| Formula | Space group | Case | Functional | Surface energy per unit area [J m-2] |
|---|---|---|---|---|
| Sn₂Co₂Th | P4/nmm | (100) surface plane, outermost layer Sn2Co2Th, subsurface Sn2Co2Th | DFT (r2SCAN) | 1.2 |